Simulation summary

Task: estimate the harmonic transition-state theory on optB88-vdW//rev-vdW-DF2 result for the reaction Co(tmeda)Cl2* → Co(tmeda)Cl* + Cl* on Si-terminated CoSi2(111) precovered with 8.1 Cl per nm² (1.49 nm² cell, tmeda: tetramethylethylenediamine) (remark: the same calculation in rev-vdW-DF2 missed its lab check on clean surfaces' barriers; the surface itself rearranges; the barrier may be far too high, as the path may not begin at the reactant's lowest pose; only an estimate, as no saddle converged; may be too fast, as any rise to the separated fragments isn't counted).
Answer: log10 k_fwd (s⁻¹) at 200 °C -8.6, log10 k_fwd (s⁻¹) at 300 °C -4.9 and log10 k_fwd (s⁻¹) at 400 °C -2.4

Task: estimate the harmonic transition-state theory on RPBE//rev-vdW-DF2 result for the reaction MoCp(CO)2(NO)* → MoCp(CO)2* + NO* on Mo(110) precovered with 4.6 NH per nm² (1.75 nm² of surface per periodic cell) (remark: an adsorbed state may be short-lived; the saddle has no imaginary mode on a rigid slab; a lower path, on which other bonds change too, may exist; may be too fast, as any rise to the separated fragments isn't counted).
Answer: log10 k_fwd (s⁻¹) at 200 °C 3.6, log10 k_fwd (s⁻¹) at 300 °C 5.2 and log10 k_fwd (s⁻¹) at 400 °C 6.3